Computed values

When the (10-10) surface of LaNiZn (P-62m) (12.6 Å film) is calculated with DFT (PBE), the average nearest-neighbor distance ⟨dNN⟩ is 2.709 Å, the film thickness (nucleus to nucleus) is 11.20 Å and the smallest interatomic separation is 2.547 Å.
When the (001) surface plane of orthorhombic InSe (indium monoselenide) (Pnnm, no. 58) (6.2 Å film) is calculated with DFT (PBEsol), the average nearest-neighbor distance ⟨dNN⟩ is 2.564 Å, the film thickness (nucleus to nucleus) is 4.389 Å and the smallest interatomic separation is 2.493 Å.
When the (001) surface of PaC2 (I4/mmm) (9.1 Å film) is calculated with r2SCAN meta-GGA, the average nearest-neighbor distance ⟨dNN⟩ is 1.674 Å, the film thickness (nucleus to nucleus) is 7.372 Å and the smallest interatomic separation is 1.354 Å.
We ran DFT (PBEsol) on the (11-20) surface plane of hexagonal Si2CGe (P63mc, no. 186) (3.4 Å film) and found that its average nearest-neighbor distance ⟨dNN⟩ is 1.927 Å, its film thickness (nucleus to nucleus) is 2.883 Å and its smallest interatomic separation is 1.773 Å.
When the (010) surface plane of monoclinic Au3In2Sb (C2/m, no. 12) (7.9 Å film) is calculated with DFT (PBEsol), the average nearest-neighbor distance ⟨dNN⟩ is 2.841 Å, the film thickness (nucleus to nucleus) is 5.858 Å and the smallest interatomic separation is 2.749 Å.
When the (10-10) surface of Ga3AlIn2N6 (P31m) (4.9 Å film) is calculated with DFT (PBEsol), the average nearest-neighbor distance ⟨dNN⟩ is 1.911 Å, the film thickness (nucleus to nucleus) is 3.266 Å and the smallest interatomic separation is 1.847 Å.
We ran rVV10 on a two-dimensional crystal of monoclinic AgBP2S6 (C2, no. 5) (1 layer) and found that its average nearest-neighbor distance ⟨dNN⟩ is 2.059 Å, its thickness d from the bottommost to the topmost atom is 3.645 Å, its a is 5.605 Å and its unit cell dimension b is 11.90 Å.
We ran DFT (PBE) on the (101) surface plane of tetragonal Ti2Ag (I4/mmm, no. 139) (11.4 Å film) and found that its average nearest-neighbor distance ⟨dNN⟩ is 2.782 Å, its film thickness (nucleus to nucleus) is 10.07 Å and its smallest interatomic separation is 2.656 Å.
We ran PBE+D3(BJ) on a sheet of Bi2Te3 (R-3m) (3 layers) and found that its average nearest-neighbor distance ⟨dNN⟩ is 3.098 Å, its thickness d from the bottommost to the topmost atom is 27.78 Å and its average interlayer distance d is 10.12 Å.
We ran DFT (PBE) on the (100) surface plane of monoclinic Pt3Au2Cu (C2/m, no. 12) (12.9 Å film) and found that its average nearest-neighbor distance ⟨dNN⟩ is 2.701 Å, its film thickness (nucleus to nucleus) is 11.58 Å and its smallest interatomic separation is 2.654 Å.
When a two-dimensional crystal of trigonal TiSTe (P3m1, no. 156) (3 layers) is calculated with rVV10, the average nearest-neighbor distance ⟨dNN⟩ is 2.559 Å, the thickness d from the bottommost to the topmost atom is 15.79 Å and the average interlayer distance d is 6.332 Å.
We ran DFT-LDA on the (100) surface plane of anatase-type tin dioxide (I41/amd, no. 141) (6.0 Å film) and found that its average nearest-neighbor distance ⟨dNN⟩ is 1.997 Å, its film thickness (nucleus to nucleus) is 4.696 Å and its smallest interatomic separation is 1.936 Å.
When the (0001) surface plane of hexagonal Zr3Al (P63/mmc, no. 194) (7.5 Å film) is calculated with r2SCAN meta-GGA, the average nearest-neighbor distance ⟨dNN⟩ is 2.993 Å, the film thickness (nucleus to nucleus) is 4.975 Å and the smallest interatomic separation is 2.972 Å.
We ran DFT (PBEsol) on the (11-20) surface plane of hexagonal Y2In (P63/mmc, no. 194) (8.0 Å film) and found that its average nearest-neighbor distance ⟨dNN⟩ is 3.147 Å, its film thickness (nucleus to nucleus) is 5.573 Å and its smallest interatomic separation is 3.023 Å.
When the (11-20) surface of AlGaAs2 (P3m1) (16.0 Å film) is calculated with DFT (PBEsol), the average nearest-neighbor distance ⟨dNN⟩ is 2.445 Å, the film thickness (nucleus to nucleus) is 14.47 Å and the smallest interatomic separation is 2.408 Å.
We ran r²SCAN+D3(BJ) on a sheet of BiSbTe3 (C2/m) (1 layer) and found that its average nearest-neighbor distance ⟨dNN⟩ is 3.039 Å, its thickness d from the bottommost to the topmost atom is 7.503 Å, its a is 4.314 Å and its unit cell dimension b is 7.492 Å.
We ran DFT (PBE) on the (11-20) surface plane of rhombohedral Sr2NF (strontium nitride fluoride) (R-3m, no. 166) (3.8 Å film) and found that its average nearest-neighbor distance ⟨dNN⟩ is 2.351 Å, its film thickness (nucleus to nucleus) is 1.744 Å and its smallest interatomic separation is 2.335 Å.
We ran DFT (PBEsol) on the (010) surface plane of MnP-type palladium monosilicide (5.2 Å film) and found that its average nearest-neighbor distance ⟨dNN⟩ is 2.385 Å, its film thickness (nucleus to nucleus) is 3.159 Å and its smallest interatomic separation is 2.381 Å.
When the (11-20) surface plane of NiAs-type platinum monobismuthide (6.5 Å film) is calculated with DFT-LDA, the average nearest-neighbor distance ⟨dNN⟩ is 2.750 Å, the film thickness (nucleus to nucleus) is 4.346 Å and the smallest interatomic separation is 2.721 Å.
When the (010) surface plane of monoclinic HfTi3N4 (C2/m, no. 12) (6.1 Å film) is calculated with DFT (PBE), the average nearest-neighbor distance ⟨dNN⟩ is 2.023 Å, the film thickness (nucleus to nucleus) is 4.587 Å and the smallest interatomic separation is 1.960 Å.
When the (10-10) surface of Ta2NbN3 (P-62c) (13.5 Å film) is calculated with DFT (PBEsol), the average nearest-neighbor distance ⟨dNN⟩ is 2.042 Å, the film thickness (nucleus to nucleus) is 12.45 Å and the smallest interatomic separation is 1.964 Å.
We ran DFT (PBEsol) on the (110) surface plane of tetragonal TiPdZn2 (P4/mmm, no. 123) (8.5 Å film) and found that its average nearest-neighbor distance ⟨dNN⟩ is 2.595 Å, its film thickness (nucleus to nucleus) is 6.556 Å and its smallest interatomic separation is 2.560 Å.
When the (100) surface of Si3C2Ge (Imm2) (9.7 Å film) is calculated with DFT (PBE), the average nearest-neighbor distance ⟨dNN⟩ is 1.963 Å, the film thickness (nucleus to nucleus) is 9.561 Å and the smallest interatomic separation is 1.805 Å.